Simulation summary

With MACE-MPA-0+D3(BJ) (machine-learned potential), we obtain for lanthanum scandate (space group P-3m1) (remark: without LO-TO splitting) a highest zone-center phonon frequency of 613 cm⁻¹.

With DFT-LDA, we obtain for the magnesium cadmium oxide MgCdO2 (space group P4/nmm) a mean electron effective mass of 0.22 electron masses.

Calculations on Br2LaP2Ta (space group R-3m) (same cell size and shape as LaTaP2Cl2) with DFT (PBE) yield a mean distance to the nearest neighbour of 2.625 Å and a mean distance from the Br site to its 6 nearest neighbours of 2.840 Å.

Calculations on stannite Cu2CdSnS4 (space group I-42m) (+2.4% biaxial strain in the (001) plane, other dimensions held) with r2SCAN meta-GGA yield an energy relative to the unstrained cell of 10.70 meV/atom and a mean in-plane stress, positive in tension of 3.360 GPa.

With DFT (PBEsol), we obtain for hcp Li (space group P63/mmc) a density of states within about 0.2 eV of the Fermi level of 0.489 states/eV per atom and a mean Fermi velocity of 7.879 10⁵ m/s.

With PBE0, we obtain for the scandium gallium nitride Sc3GaN4 (space group P4/mmm) (under +2.4% shear between [100] and [001]) a calculated smallest direct gap of 1.919 eV.

Calculations on a nanosheet of cadmium iodide with DFT (PBEsol) (remark: without LO-TO splitting) yield a highest zone-center phonon frequency of 146 cm⁻¹.

Calculations on the tin scandium tantalum oxide Sn2ScTaO6 (space group Fm-3m) with r2SCAN meta-GGA yield a mean electron effective mass of 0.27 electron masses.

With DFT (PBE), we obtain for SmCo2C2 (space group Fddd) a formation energy of -0.15 eV per atom.

With DFT-LDA, we obtain for the tungsten molybdenum telluride WMo3Te8 (space group Imm2) a hole mass (harmonic mean over directions) of 1.394 m_e.

With rSCAN, we obtain for a sheet of SnO (+4% uniaxial strain in its plane, at right angles to a shortest lattice vector) (remark: doubtful: it relaxed to a cell whose proportions differ from the given one's by over 8%) an ionization potential of 5.74 eV.

Calculations on a sheet of C (+0.8% biaxial strain in its plane) with SCAN (remark: doubtful) yield a work function of 4.31 eV.